Computed values

[PBEsol] orthorhombic Fe4 Si3 Sn1 Y2 (space group Amm2, no. 38) (remark: doubtful: it relaxed to a cell whose proportions differ from the given one's by over 8%): bulk modulus = 142 GPa
[vdW-DF3-opt2] rhombohedral B1 In1 P1 Sb1 (space group R3m, no. 160): density of states within about 0.2 eV of the Fermi level = 0.237 states/eV per atom
[PBEsol] rhombohedral B2 Ca1 O6 Y1 (space group R-3, no. 148): lowest optical phonon at the zone centre (negative if imaginary) = 126.1 cm⁻¹
[rVV10] orthorhombic Ag1 C1 N1 O1 (space group Cmcm, no. 63), (100) biaxial strain, ε = +1% (remark: without LO-TO splitting): top optical phonon = 2091 cm-1